{"formula": "LiMn3Se2S4", "sg": "P-3m1", "xc": "r2SCAN+rVV10", "CIELAB lightness L*": 69, "CIE 1976 a* coordinate": -2, "b* coordinate in CIELAB colour space": 4, "CIELAB chroma C*": 5}
{"formula": "C13H11N3O3S", "sg": "C2", "xc": "r2SCAN+rVV10", "average Bader volume per C atom [Å^3]": 9.0, "average Bader volume per H atom [Å^3]": 6.0, "average Bader volume per O atom [Å^3]": 15.1, "average Bader volume per N atom [Å^3]": 14.0, "average Bader volume per S atom [Å^3]": 25.5}
{"formula": "LiBaPuTe3 (lithium barium plutonium telluride)", "sg": "Cmcm", "xc": "r2SCAN+rVV10", "VBM-referenced center of mass of the occupied Te 5s partial DOS [eV]": -10.29, "per-atom electron population of the occupied Te(5p) states": 4.8, "VBM-referenced center of mass of the occupied Te 5p partial DOS [eV]": -1.92}
{"formula": "Tl2SnVBr6 (thallium tin vanadium bromide)", "sg": "P2_1/c", "case": "Mössbauer signal from 119Sn nuclei", "xc": "r2SCAN+rVV10", "isomer shift at Sn nuclei (CaSnO3 or SnO2 standard) [mm/s]": 4.20, "ΔEQ(Sn) [mm/s]": 0.11, "Vzz at the Sn nucleus [×10²¹ V/m²]": -1.30, "Sn quadrupolar asymmetry parameter ηQ": 0.63}
{"formula": "Bi3Se4Br", "sg": "C2/m", "xc": "r2SCAN+rVV10", "cell volume per atom [A^3/atom]": 29}
{"formula": "BaCa5Te6 (barium calcium telluride)", "sg": "C2/m", "xc": "r2SCAN+rVV10", "cell volume per atom [A^3/atom]": 34}
{"formula": "WRh2Pt2 intermetallic", "sg": "C2/m", "xc": "DFT (r2SCAN)", "average Bader volume per W atom [Å^3]": 12.8, "average Bader volume per Rh atom [Å^3]": 14.0, "average Bader volume per Pt atom [Å^3]": 16.2}
{"formula": "C8H13N3O5", "sg": "P21", "xc": "r2SCAN+rVV10", "shear modulus [GPa]": 7.1, "elastic modulus [GPa]": 17.8, "ν": 0.25, "theoretical density [g/cm3]": 1.58, "bulk modulus −V(∂P/∂V) [GPa]": 10.1, "universal anisotropy index A^U": 2.7}
{"formula": "Ca5CuGa4", "sg": "P4/mmm", "xc": "DFT (r2SCAN)", "Ca 3d PDOS at EF (states/eV/Ca atom)": 0.36, "Cu 3d PDOS at EF (states/eV/Cu atom)": 0.060, "Ga 4s PDOS at EF (states/eV/Ga atom)": 0.040, "Ga 4p PDOS at EF (states/eV/Ga atom)": 0.50}
{"formula": "TaNb4Sn", "sg": "C2/m", "xc": "DFT (r2SCAN)", "bare intraband plasma frequency ħω_p [eV]": 3.93, "minimum unscreened ħω_p over polarizations [eV]": 2.99, "first (lowest) plasmon energy [eV]": 19.99, "solar absorptance αs (opaque) [%]": 39, "visible transmittance T_vis at a film thickness of 10 nm [%]": 19, "spectral width of the indefinite-permittivity range [eV]": 0.00}
{"formula": "Cs2U3RuO12 (cesium uranium ruthenium oxide)", "sg": "R-3m", "xc": "DFT (r2SCAN)", "Ru quadrupolar coupling magnitude [MHz]": 93.7, "position of the highest-frequency peak in the ruthenium NQR spectrum [MHz]": 28.1}
{"formula": "FeRh6B3 (iron rhodium boride)", "sg": "Cm", "xc": "DFT (r2SCAN)", "cell volume per atom [A^3/atom]": 11}